Computed values

Ga4Ag2PdBa (space group R-3m), point defect Ni_Pd, site fraction 1/4 by HSE06 hybrid DFT → substitution energy E_sub 0.95 eV
Al6Au3Co (space group P3m1), point defect Cu_Au (next to 7 Al), site fraction 1/12 by BEEF-vdW → substitution energy E_sub 0.27 eV
AuPdPt2Ba6 (space group R3), point defect Mn_Pt (site 1 of 2), site fraction 1/6 by r2SCAN+rVV10 → substitution energy E_sub 2.88 eV
Zn3Rb2S4 (space group Ibam), point defect Sb_S, site fraction 1/16 by DFT-LDA (remark: doubtful: it includes the strain energy of another functional's geometry) → substitution energy E_sub 3.24 eV